DFT results

Formula, Space group, System, Theory, Remark, Result
Zr2N, P-3m1, "point defect V_Zr (q = 0), 27-atom supercell, N-rich conditions", DFT (r2SCAN), -, E_form 1.7 eV
ScBi2SbSe6, Cm, "sheet, 2 layers", HISS, -, computed Eg (direct) 1.566 eV
Zr3TaN2, Cmcm, "(010) surface, 11.0 Å film", HISS, -, WF 3.7 eV
ordered In0.2Ga0.8As0.2Sb0.8, Cm, "point defect Cu_i (q = 0), 30-atom supercell, referenced to the pure elements", DFT-LDA, doubtful: it includes the strain energy of another functional's geometry, E_form 1.2 eV
ordered Zn0.5Hg0.5S0.25Se0.25Te0.5, Pmm2, -, DFT (PBEsol), -, mixing enthalpy with respect to P-4m2 Zn4SSeTe2 and P-4m2 Hg4SSeTe2 13.73 meV atom⁻¹
Cs2SeCl6, Fm-3m, "(110) surface, 7.3 Å film", DFT (PBEsol), -, electron affinity (EA) 3.9 eV
Ta4FeCo(1 0 0) surface, I422, 12.1 Å thick film, SevenNet-0 (machine-learned potential), -, E_surf 2.8 J/m2
Ta2CrS5Se, Cm, -, r2SCAN+D3(BJ), -, lattice parameter a 5.726 angstrom; lattice constant b 9.883 angstrom; c-axis length 6.442 angstrom